{"formula": "amorphous phase of In-Ga-Zn-O with 3:2:1 cation stoichiometry", "case": "O atom (neighbours Ga at 1.91 Å (which has 4 O), Ga at 2.02 Å (6 O), In at 2.16 Å (4 O), In at 2.29 Å (6 O); 2.45 Å from the defect) at interstitial H (charge -1; as H on metal; nearest metals Ga at 1.7 Å, In at 2.1 Å, In at 2.1 Å, In at 2.9 Å and Ga at 3.2 Å)", "xc": "DFT (r2SCAN)", "remark": "not checked against measurements; a learned potential made the glass; usually not the lowest form at this charge; without the cell's charged background, about 0.2 eV higher per unit of positive charge; with the core hole its sign may differ", "O 1s binding energy shift in the initial-state approximation, relative to the O mean in the pristine film [eV]": 0.14, "initial-state ΔBE(O 1s) vs. the same atom without the defect [eV]": -0.40}
{"formula": "a-In-Ga-O (cation ratio In:Ga = 2:1)", "case": "O atom (neighbours In at 2.02 Å (which has 5 O), In at 2.05 Å (5 O), In at 2.19 Å (6 O); 2.14 Å from the defect) at an O vacancy (charge +2; the missing O was bonded to 4 In; nearest metals In at 2.3 Å, In at 2.3 Å, In at 2.5 Å, In at 2.7 Å and Ga at 3.8 Å)", "xc": "DFT (r2SCAN)", "remark": "not checked against measurements; a learned potential made the glass; without the cell's charged background, about 0.2 eV higher per unit of positive charge; with the core hole its sign may differ", "O 1s binding energy shift in the initial-state approximation, relative to the O mean in the pristine film [eV]": -0.28, "initial-state ΔBE(O 1s) vs. the same atom without the defect [eV]": -0.90}
{"formula": "amorphous InGaZnO4 (cooled at 3 K/ps)", "case": "O atom (bonded to 1 In, 1 Ga and 1 Zn; 3.27 Å from the defect) at an O vacancy holding one H (charge +1; as H on metal; the missing O was bonded to 1 In, 1 Ga and 1 Zn; nearest metals Zn at 1.8 Å, In at 2.0 Å, Ga at 2.5 Å, Ga at 3.3 Å and In at 3.7 Å)", "xc": "DFT (r2SCAN)", "remark": "not checked against measurements; a learned potential made the glass; without the cell's charged background, about 0.2 eV higher per unit of positive charge; with the core hole its sign may differ", "O 1s binding energy shift in the initial-state approximation, relative to the O mean in the pristine film [eV]": 0.52, "initial-state ΔBE(O 1s) vs. the same atom without the defect [eV]": -0.01}
{"formula": "amorphous phase of In-Ga-Zn-O with 1:4:1 cation stoichiometry", "case": "O atom (bonded to 3 Ga; 3.77 Å from the defect) at interstitial H (charge +1; as a hydroxyl; nearest metals Ga at 2.4 Å, In at 2.8 Å, Ga at 2.8 Å, Ga at 3.0 Å and In at 3.1 Å)", "xc": "DFT (r2SCAN)", "remark": "not checked against measurements; a learned potential made the glass; without the cell's charged background, about 0.2 eV higher per unit of positive charge; with the core hole its sign may differ", "O 1s binding energy shift in the initial-state approximation, relative to the O mean in the pristine film [eV]": -0.50, "initial-state ΔBE(O 1s) vs. the same atom without the defect [eV]": 0.15}
{"formula": "a-Ga-Zn-O (cation ratio Ga:Zn = 2:1)", "case": "O atom (bonded to 3 Ga; 2.48 Å from the defect) at an O vacancy (charge 0; the missing O was bonded to 3 Ga; nearest metals Ga at 1.4 Å, Ga at 2.2 Å, Ga at 2.8 Å, Zn at 3.3 Å and Ga at 3.3 Å)", "xc": "DFT (r2SCAN)", "remark": "not checked against measurements; a learned potential made the glass; with the core hole its sign may differ", "O 1s binding energy shift in the initial-state approximation, relative to the O mean in the pristine film [eV]": 0.87, "initial-state ΔBE(O 1s) vs. the same atom without the defect [eV]": 0.50}
{"formula": "amorphous phase of In-Ga-Zn-O with 1:1:2 cation stoichiometry", "case": "O atom (bonded to 2 Ga and 1 Zn; 2.95 Å from the defect) at an O vacancy holding one H (charge -1; as H on metal; the missing O was bonded to 1 In, 1 Ga and 1 Zn; nearest metals Ga at 1.7 Å, In at 2.2 Å, Zn at 2.4 Å, Zn at 3.1 Å and Zn at 3.2 Å)", "xc": "DFT (r2SCAN)", "remark": "not checked against measurements; a learned potential made the glass; it may ionize in a larger cell; metals trap two of the electrons, and in HSE06 such forms are almost never as stable as charge +1; without the cell's charged background, about 0.2 eV higher per unit of positive charge; with the core hole its sign may differ", "O 1s binding energy shift in the initial-state approximation, relative to the O mean in the pristine film [eV]": -0.02, "initial-state ΔBE(O 1s) vs. the same atom without the defect [eV]": -0.19}
{"formula": "amorphous phase of In-Ga-Zn-O with 2:1:1 cation stoichiometry", "case": "O atom (neighbours Ga at 1.84 Å (which has 4 O), Ga at 1.90 Å (4 O), In at 2.14 Å (5 O); 2.1 Å from the defect) at an O vacancy (charge +2; the missing O was bonded to 1 In, 2 Ga and 1 Zn; nearest metals In at 1.9 Å, Ga at 2.2 Å, Zn at 2.2 Å, Ga at 2.3 Å and Zn at 2.9 Å)", "xc": "DFT (r2SCAN)", "remark": "not checked against measurements; a learned potential made the glass; without the cell's charged background, about 0.2 eV higher per unit of positive charge; with the core hole its sign may differ", "O 1s binding energy shift in the initial-state approximation, relative to the O mean in the pristine film [eV]": 0.53, "initial-state ΔBE(O 1s) vs. the same atom without the defect [eV]": 0.71}
{"formula": "amorphous phase of In-Ga-Zn-O with 2:1:3 cation stoichiometry", "case": "O atom (bonded to 2 In and 2 Zn; 2.73 Å from the defect) at interstitial H (charge -1; as H on metal; nearest metals Zn at 1.9 Å, In at 1.9 Å, Zn at 2.1 Å, Zn at 2.2 Å and In at 3.4 Å)", "xc": "DFT (r2SCAN)", "remark": "not checked against measurements; a learned potential made the glass; usually not the lowest form at this charge; includes a lasting rearrangement of the glass; without the cell's charged background, about 0.2 eV higher per unit of positive charge; with the core hole its sign may differ", "O 1s binding energy shift in the initial-state approximation, relative to the O mean in the pristine film [eV]": 0.47, "initial-state ΔBE(O 1s) vs. the same atom without the defect [eV]": -0.10}
{"formula": "amorphous In-Ga oxide (In:Ga = 1:5)", "case": "O atom (neighbours Ga at 1.90 Å (which has 4 O), Ga at 1.97 Å (3 O), In at 2.12 Å (6 O); 2.34 Å from the defect) at an O vacancy with one H 2.9 Å away (charge -1; as H on metal; the missing O was bonded to 4 Ga; the metals nearest to the vacant site are Ga at 1.4 Å, Ga at 1.5 Å, Ga at 2.4 Å, Ga at 3.5 Å and Ga at 3.8 Å)", "xc": "DFT (r2SCAN)", "remark": "not checked against measurements; a learned potential made the glass; metals trap two of the electrons, and in HSE06 such forms are almost never as stable as charge +1; without the cell's charged background, about 0.2 eV higher per unit of positive charge; with the core hole its sign may differ", "O 1s binding energy shift in the initial-state approximation, relative to the O mean in the pristine film [eV]": -0.57, "initial-state ΔBE(O 1s) vs. the same atom without the defect [eV]": -0.84}
{"formula": "a-Ga-Zn-O (cation ratio Ga:Zn = 5:1)", "case": "O atom (bonded to 3 Ga; to 2 Ga and 1 Zn without the defect; 2.29 Å from the defect) at an O vacancy holding two H (charge +2; as one H on metal and a hydroxyl; the missing O was bonded to 3 Ga; nearest metals Ga at 1.9 Å, Ga at 2.0 Å, Ga at 2.1 Å, Zn at 3.0 Å and Ga at 3.1 Å)", "xc": "DFT (r2SCAN)", "remark": "not checked against measurements; a learned potential made the glass; without the cell's charged background, about 0.2 eV higher per unit of positive charge; with the core hole its sign may differ", "O 1s binding energy shift in the initial-state approximation, relative to the O mean in the pristine film [eV]": 0.67, "initial-state ΔBE(O 1s) vs. the same atom without the defect [eV]": 0.94}
{"formula": "amorphous In-Zn oxide (In:Zn = 5:1)", "case": "O atom (bonded to 3 In and 1 Zn; 3.18 Å from the defect) at interstitial H (charge +1; as a hydroxyl; nearest metals In at 2.6 Å, In at 2.6 Å, In at 2.6 Å, In at 2.8 Å and Zn at 2.8 Å)", "xc": "DFT (r2SCAN)", "remark": "not checked against measurements; a learned potential made the glass; includes a lasting rearrangement of the glass; without the cell's charged background, about 0.2 eV higher per unit of positive charge; with the core hole its sign may differ", "O 1s binding energy shift in the initial-state approximation, relative to the O mean in the pristine film [eV]": 0.64, "initial-state ΔBE(O 1s) vs. the same atom without the defect [eV]": 0.20}
{"formula": "amorphous phase of In-Ga-Zn-O with 2:3:1 cation stoichiometry", "case": "O atom (bonded to 2 Ga and 1 Zn; 2.76 Å from the defect) at interstitial H (charge -1; as a hydroxyl; nearest metals Zn at 2.3 Å, Ga at 2.5 Å, In at 2.7 Å, In at 3.0 Å and Ga at 3.1 Å)", "xc": "DFT (r2SCAN)", "remark": "not checked against measurements; a learned potential made the glass; it may ionize in a larger cell; metals trap two of the electrons, and in HSE06 such forms are almost never as stable as charge +1; includes a lasting rearrangement of the glass; without the cell's charged background, about 0.2 eV higher per unit of positive charge; with the core hole its sign may differ", "O 1s binding energy shift in the initial-state approximation, relative to the O mean in the pristine film [eV]": -0.18, "initial-state ΔBE(O 1s) vs. the same atom without the defect [eV]": -0.04}
{"formula": "amorphous phase of In-Ga-Zn-O with 1:2:1 cation stoichiometry", "case": "O atom (bonded to 1 In, 1 Ga and 1 Zn; 3.54 Å from the defect) at an O vacancy (charge +2; the missing O was bonded to 2 In, 1 Ga and 1 Zn; nearest metals In at 2.3 Å, In at 2.5 Å, Ga at 2.5 Å, Zn at 2.5 Å and In at 3.3 Å)", "xc": "DFT (r2SCAN)", "remark": "not checked against measurements; a learned potential made the glass; without the cell's charged background, about 0.2 eV higher per unit of positive charge; with the core hole its sign may differ", "O 1s binding energy shift in the initial-state approximation, relative to the O mean in the pristine film [eV]": -0.08, "initial-state ΔBE(O 1s) vs. the same atom without the defect [eV]": 0.18}
{"formula": "amorphous In-Zn oxide (In:Zn = 1:5)", "case": "O atom (bonded to 1 In and 3 Zn; 2.96 Å from the defect) at an O vacancy holding one H (charge -1; as H on metal; the missing O was bonded to 2 In and 2 Zn; nearest metals Zn at 1.8 Å, Zn at 2.0 Å, In at 2.3 Å, In at 2.7 Å and Zn at 3.4 Å)", "xc": "DFT (r2SCAN)", "remark": "not checked against measurements; a learned potential made the glass; it may ionize in a larger cell; metals trap two of the electrons, and in HSE06 such forms are almost never as stable as charge +1; without the cell's charged background, about 0.2 eV higher per unit of positive charge; with the core hole its sign may differ", "O 1s binding energy shift in the initial-state approximation, relative to the O mean in the pristine film [eV]": 0.59, "initial-state ΔBE(O 1s) vs. the same atom without the defect [eV]": 0.02}
{"formula": "amorphous In-Zn oxide (In:Zn = 2:1)", "case": "O atom (bonded to 3 In; 2.67 Å from the defect) at interstitial H (charge -1; as H on metal; nearest metals In at 1.8 Å, In at 1.9 Å, Zn at 2.9 Å, In at 3.0 Å and In at 3.2 Å)", "xc": "DFT (r2SCAN)", "remark": "not checked against measurements; a learned potential made the glass; usually not the lowest form at this charge; without the cell's charged background, about 0.2 eV higher per unit of positive charge; with the core hole its sign may differ", "O 1s binding energy shift in the initial-state approximation, relative to the O mean in the pristine film [eV]": 0.24, "initial-state ΔBE(O 1s) vs. the same atom without the defect [eV]": 0.06}
{"formula": "a-Ga-Zn-O (cation ratio Ga:Zn = 1:1)", "case": "O atom (bonded to 3 Ga; 3.87 Å from the defect) at interstitial H (charge -1; as a hydroxyl; nearest metals Zn at 2.5 Å, Ga at 2.5 Å, Zn at 2.5 Å, Ga at 2.6 Å and Ga at 3.0 Å)", "xc": "DFT (r2SCAN)", "remark": "not checked against measurements; a learned potential made the glass; metals trap two of the electrons; includes a lasting rearrangement of the glass; without the cell's charged background, about 0.2 eV higher per unit of positive charge; with the core hole its sign may differ", "O 1s binding energy shift in the initial-state approximation, relative to the O mean in the pristine film [eV]": 0.11, "initial-state ΔBE(O 1s) vs. the same atom without the defect [eV]": -0.30}